DFT results

Task: estimate the r2SCAN+rVV10 result for an isolated Fe adatom on Cu(110) (remark: this method missed its lab check on barriers; the adatom is metastable, as it's lower once it enters or rearranges the surface; a lower route may have been missed).
Answer: E_a for exchange with a surface atom 0.425 eV

Task: estimate the RPBE result for a lone Cu adatom on the Sb-alloyed Ta(110) surface, with Sb in 25% of top-layer sites (remark: not checked against measurements; the adatom is metastable, as it's lower once it enters or rearranges the surface; probably depends on the cell's size; the added element's arrangement is assumed).
Answer: E_a for exchange with a surface atom 0.668 eV

Q: What does r2SCAN+rVV10 give for a single Os adatom on Ru(10-10) (remark: this method missed its lab check on barriers; the program warned about an electronic state; functionals disagree on its spin; the slab's magnetism may be an artefact)?
A: The E_a for exchange with a surface atom is 1.578 eV.

Q: What does RPBE give for a lone W adatom on the Pt-alloyed Al(111) surface, with Pt in 25% of top-layer sites (remark: not checked against measurements; the search for paths was incomplete; a lower site may have been missed; the adatom is metastable, as it's lower once it enters or rearranges the surface; it may sink or react before it hops; a saddle lies slightly off the traced path; the added element's arrangement is assumed)?
A: The E_a for exchange with a surface atom is 0.015 eV.

Task: estimate the r2SCAN+rVV10 result for an isolated Al adatom on Au(100) (remark: this method missed its lab check on barriers; a lower route may have been missed).
Answer: E_a for exchange with a surface atom 0.113 eV